Ga2 Pd1 Sc3, thin film exposing the (101) face, about 9 Å thick ({310} on the underlying cubic axes); MS-PBEl; N(E) within ~0.2 eV of E_F 0.690 states/eV per atom
La1 Ru4 Y1 (space group F4̄3m); LDA; N(E) within ~0.4 eV of E_F 1.429 states/eV per atom
PdCoO₂ delafossite, Hf_Co center, 1 in 7; rMS-RPBEl (remark: doubtful: it includes the strain energy of another functional's geometry); substitution energy -4.55 eV
Ga4 La3 Pt4 (space group C2/m), Au_Pt center (6-fold site), 1 in 12; optB88-vdW (remark: doubtful: it includes the strain energy of another functional's geometry); substitution energy 0.91 eV
Au2 Ga1 Sn2 (space group Cmc2₁), In_Ga center, 1 in 6; HSE06; N(E) within ~0.4 eV of E_F 0.239 states/eV per atom
La1 O3 Ti1 (space group P1̄), neutral Laᵢ center, 30-atom cell; r2SCAN; N(E) within ~0.4 eV of E_F 0.336 states/eV per atom
Ni5 Sn3 (space group Cmmm); PBEsol; atomic volume 13.9 A^3/atom
ordered Mg₀.₈₇₅Zn₀.₁₂₅O (space group Cm), neutral Vac_Mg center (site 6 of 7), 32-atom cell; PBEsol; total magnetic moment per cell 2 μ_B; largest local magnetic moment (spin contribution) 0.429 μ_B
Cd1 Pb4 S3 Se2 (space group R3m); r2SCAN (remark: doubtful); average electron effective mass 0.18 m_0
ordered Ta₀.₂₅Nb₀.₇₅Mo (space group P2/m); HSE06; calculated energy band gap 0.00 eV
Bi1 Br1 Se1, neutral Vac_Bi center in a sheet, 36-atom cell, from the pure elements; PBEsol; ΔE_f 4.40 eV
Au3 C6 K1 N6 Ni1 (space group P312); PBEsol+DMFT; largest local d moment surviving at long times in the paramagnet 1.770 μ_B; maximum equal-time d-shell moment 1.850 μ_B